First-principles data

beta-Si3N4, manganese substitutional on silicon, lowest-energy configuration for each charge state by HSE06 (remark: the supercell may bias an open shell's anisotropy; it may have changed its form; not checked against measurements) → transition level above the valence band top at +2% biaxial strain in the (001) plane (0/-1) 1.375 eV
4H-SiC, defect pair of a boron substitutional on carbon and a boron substitutional on carbon, lowest-energy configuration for each charge state by HSE06 (remark: it may have changed its form; not checked against measurements) → transition level above the valence band top at +2% biaxial strain in the (001) plane (+1/0) 0.048 eV